At the optB88-vdW level, Al5AsN2P2 (space group R3m) (uniaxially strained by -3% along [1-100]) shows a DOS within ~0.2 eV of EF of 0.046 states/eV per atom.

At the DFT-LDA level, AlIn3N6Sc2 (space group Cmmm) (remark: doubtful: it includes the strain energy of another functional's geometry) shows a formation energy per atom of -0.93 eV/atom.

According to SCAN+rVV10, CCdHf2 (space group R-3m) has a formation energy per atom of -0.68 eV/atom.

According to AM05, InKS2 (space group P3m1) (remark: without LO-TO splitting) has an ω_max(Γ) of 284 cm^-1.

According to PET-OMAD-S (machine-learned potential), SW (space group P-6m2) has a cell volume per atom of 14.1 Å³ per atom.

At the r2SCAN+SOC level, BLaNTi (space group P4/nmm) shows a net magnetization of 0.38 μB per atom.

At the DFT (PBEsol) level, diamond-cubic Ge (space group Fd-3m) shows an average κL at 300 K of 51.20 W/m-K and a κl,avg (300 K, no isotope scattering) of 56.84 W/m-K. When it is measured, the thermal conductivity is 60 W/(m K) (bulk).

According to PET-OMat-S (machine-learned potential), Ba2PdLi (space group R3m) has a minimum optical phonon frequency ω_min at the Γ point (imaginary modes negative) of 44.20 cm^-1.